Simulation summary

AM05 gives SnInLi6 (P-6m2, no. 187) a density of states within about 0.2 eV of the Fermi level of 0.410 states/eV per atom.
HSE06 predicts that ZnPt2Ga (I4/mmm) has a density of states within about 0.2 eV of the Fermi level of 0.171 states/eV per atom and a mean Fermi velocity of 13.46 10⁵ m/s.
LDA predicts that Au2RhLu (P4/mmm, no. 123) has a density of states within about 0.2 eV of the Fermi level of 0.136 states/eV per atom.
WC gives Ga3AgBa (I4mm, no. 107) (under biaxial strain of +2.4% in the (001) plane) (remark: doubtful) a density of states within about 0.2 eV of the Fermi level of 0.462 states/eV per atom.
HSE06 predicts that Cu2ZrGe2 (I4/mmm, no. 139) has a density of states within about 0.2 eV of the Fermi level of 0.281 states/eV per atom.
MS-PBEl gives Cu2LaB2C (I4/mmm, no. 139) (at the lattice parameters of LaIr2B2C) a density of states within about 0.2 eV of the Fermi level of 0.447 states/eV per atom.
LDA predicts that Cu2TiMg (P4/mmm, no. 123) has a density of states within about 0.2 eV of the Fermi level of 0.811 states/eV per atom, a mean Fermi velocity of 3.311 10⁵ m/s, a largest spin moment on one atom of 0.000 μB and a spin polarisation near the Fermi level of 10.79 %.
rev-vdW-DF2 predicts that PtNb7 (P4/mmm, no. 123) (remark: doubtful: the average over energy may be far from the value at the Fermi level itself, and can even change the other way) has a density of states within about 0.2 eV of the Fermi level of 0.780 states/eV per atom.
r²SCAN predicts that Heusler NbRu2Ga (Fm-3m) (on the lattice of NbRu2Al) has a density of states within about 0.2 eV of the Fermi level of 0.045 states/eV per atom.
vdW-DF3-opt2 predicts that Os2Ca2Ge2C (C2/m, no. 12) (sheared by +3.6% between the [010] and [001] axes) has a density of states within about 0.2 eV of the Fermi level of 0.351 states/eV per atom, an energy relative to the unstrained cell of 3.977 meV/atom and a shear stress of 1.966 GPa.
rVV10 gives HfMoNiSi2 (I-4m2) a density of states within about 0.2 eV of the Fermi level of 0.741 states/eV per atom.
MN15-L predicts that AlPtMo5Nb (Pmm2, no. 25) has a density of states within about 0.2 eV of the Fermi level of 0.842 states/eV per atom.